BaAl2Te4 (space group I4/m); r2SCAN+rVV10; energy separation between the two highest valence bands: 0.06 eV
Fe1 O2 Sb1 (space group No. 166); r2SCAN+U; avg. Bader vol. (Fe): 8.4 Å³; avg. Bader vol. (Sb): 21.2 Å³; avg. Bader vol. (O): 12.7 Å³
Sr4Sb2O9 (space group P21/c); r2SCAN shifted to the HSE06 gap; threshold energy for direct absorption of 1 per micrometer: 4.26 eV; calculated absorption onset relative to the band gap: 0.49 eV; threshold energy for direct absorption of 10 per micrometer: 4.76 eV; optical absorption coefficient for vertical transitions at a wavelength of 589 nm: 0.00 per μm; η_max of an ideal 0.5 μm thick solar cell (direct transitions only): 0.0 %
Ba3 Co4 Ge4 (space group No. 217); r2SCAN; plasma frequency ωp: 1.27 eV; RMS Fermi velocity: 1.69 ×10⁵ m/s; resistivity–mean free path product (ρλ): 57.2 ×10⁻¹⁶ Ω m²; current spin polarization: -44 %